r²SCAN+D3(BJ) gives As_{S} (site 2 of 5) in Nb1 S5 Te1 W2 (space group Cm) (As doping level: 20%) a cell parameter a of 12.97 Å, a b of 3.225 Å, a c-axis length of 10.08 Å, a mean distance between the dopant and its 3 nearest neighbours of 2.666 Å and a volume change per atom of 0.744 %. r²SCAN predicts that Al1 Fe6 Ga1 (space group P4/mmm) has a cell parameter a of 3.631 Å and a c-axis length of 7.326 Å. r²SCAN gives Cu6 Pd1 Pt1 (space group P4/mmm) a cell parameter a of 3.678 Å and a c-axis length of 7.357 Å. r²SCAN predicts that Mo1 Ta1 W2 (space group Immm) has a cell parameter a of 3.189 Å, a b of 4.492 Å, a c-axis length of 9.079 Å, a crystal density of 16.46 g/cc, a mean nearest-neighbor separation of 2.746 Å and a minimum nearest-neighbour distance of 2.744 Å. r²SCAN gives Ge_{Fe} in Fe1 Ir3 (space group Pm-3m) (substitution level 1/8) a cell parameter a of 3.815 Å, a mean distance between the dopant and its 12 nearest neighbours of 2.718 Å and a volume change per atom of 0.296 %. r²SCAN gives Ga2 Hf1 N2 V3 (space group P3m1) a cell parameter a of 2.995 Å and a c-axis length of 12.91 Å. r²SCAN gives I_{Te} in S1 Te1 Y2 (space group R3m) (substitution level 1/13) a cell parameter a of 4.023 Å, a c-axis length of 21.42 Å, a mean distance between the dopant and its 6 nearest neighbours of 3.189 Å and a volume change per atom of 0.073 %. r²SCAN gives Cd_{Y} in B1 yttrium mononitride (substitution level 1/16) a cell parameter a of 4.890 Å, a mean distance between the dopant and its 6 nearest neighbours of 2.532 Å and a volume change per atom of -0.383 %. rVV10 predicts that Sb_{Se} (site 1 of 2) in VSe2 (vanadium(IV) selenide) (space group P63/mmc) (Sb doping level: 12.5%) has a cell parameter a of 3.381 Å, a c-axis length of 25.80 Å, a mean distance between the dopant and its 3 nearest neighbours of 2.857 Å and a volume change per atom of 2.195 %. GGA-PBEsol gives PdS (space group P63/mmc) a cell parameter a of 3.591 Å, a c-axis length of 5.658 Å, a crystal density of 7.279 g/cc, a mean nearest-neighbor separation of 2.510 Å and a minimum nearest-neighbour distance of 2.510 Å. In experiments on PdS (vysotskite, P42/m), the density is 6.731 g/cm³ (from unit cell). r²SCAN+D3(BJ) predicts that vanadium incorporated on the S sublattice in GaS (gallium monosulfide) (space group R-3m) (V doping level: 7.14%) has a cell parameter a of 3.576 Å, a c-axis length of 22.52 Å, a mean distance between the dopant and its 3 nearest neighbours of 2.744 Å and a volume change per atom of -3.660 %. r²SCAN+rVV10 gives Tl_{Sn} in α-stannous oxide (Tl doping level: 5%) a cell parameter a of 3.785 Å, a c-axis length of 4.780 Å, a mean distance between the dopant and its 4 nearest neighbours of 2.562 Å and a volume change per atom of -0.055 %. r²SCAN gives Pt_{Ag} in Ag4 Zn1 (space group C2/m) (substitution level 1/24) a cell parameter a of 8.888 Å, a b of 4.110 Å, a c-axis length of 6.276 Å, a mean distance between the dopant and its 12 nearest neighbours of 2.831 Å and a volume change per atom of -0.428 %. r²SCAN gives In3 Ru1 Y2 (space group P63/mmc) a cell parameter a of 5.822 Å, a c-axis length of 9.178 Å, a crystal density of 7.682 g/cc, a mean nearest-neighbor separation of 2.975 Å and a minimum nearest-neighbour distance of 2.835 Å. r²SCAN+D3(BJ) gives Mo2 S8 Ti1 W1 (space group Imm2) a cell parameter a of 3.194 Å, a b of 24.41 Å and a c-axis length of 5.579 Å. GGA-PBEsol predicts that rutile-type iridium dioxide has a cell parameter a of 4.485 Å, a c-axis length of 3.165 Å, a crystal density of 11.70 g/cc, a mean nearest-neighbor separation of 1.959 Å and a minimum nearest-neighbour distance of 1.959 Å. When IrO2 (P42/mnm) is measured, a = 4.49, c = 3.14 Å (rutile) and the density is 11.7 g/cm³. r²SCAN predicts that In_{Ge} (5-fold site) in Ge2 Ir2 Th1 (space group Cmme) (substitution level 1/12) has a cell parameter a of 6.074 Å, a b of 6.066 Å, a c-axis length of 10.13 Å, a mean distance between the dopant and its 5 nearest neighbours of 2.648 Å and a volume change per atom of 1.690 %. r²SCAN gives Al_{Ge} (site 1 of 6) in Ge6 Si1 Sn1 (space group R3m) (substitution level 1/24) a cell parameter a of 4.076 Å, a c-axis length of 40.07 Å, a mean distance between the dopant and its 4 nearest neighbours of 2.458 Å and a volume change per atom of 0.210 %. r²SCAN predicts that Zn_{Al} (site 3 of 5) in Al5 Ga2 In1 P8 (space group Pm) (substitution level 1/10) has a cell parameter a of 6.425 Å, a b of 3.858 Å, a c-axis length of 13.57 Å, a mean distance between the dopant and its 4 nearest neighbours of 2.361 Å and a volume change per atom of -0.271 %. r²SCAN+rVV10 gives Pt2S3 (platinum sesquisulfide) (space group R-3m) a cell parameter a of 3.574 Å and a c-axis length of 48.73 Å. GGA-PBEsol predicts that a thin film exposing the (001) face of Br2 Pb3 S2 (≈8-Å-thick layer, indices in the ordered crystal's lattice basis) has a cell parameter a of 4.172 Å, a b of 13.81 Å, a mean nearest-neighbor separation of 2.809 Å and a geometric thickness (center to center of the outermost atoms) of 5.475 Å. r²SCAN gives Nb_{Ti} (site 3 of 3) in Li2Ti3O7 (lithium trititanate) (space group P21/m) (substitution level 1/12) a cell parameter a of 7.559 Å, a b of 3.747 Å, a c-axis length of 9.393 Å, a mean distance between the dopant and its 5 nearest neighbours of 1.959 Å and a volume change per atom of 1.183 %. r²SCAN predicts that Ca5 S6 Sr1 (space group C2/m) has a cell parameter a of 7.052 Å, a b of 12.21 Å and a c-axis length of 7.050 Å. GGA-PBEsol gives K2NaCuF6 elpasolite a cell parameter a of 8.230 Å. As measured, K2NaCuF6 (Fm-3m) has a = 8.203 Å (cubic elpasolite).